- Rb2ZrBr5Cl (I4mm): HSE06 hybrid DFT E_mix (ref. Rb2ZrBr6 and Rb2ZrCl6, both Fm-3m) 1.185 meV per atom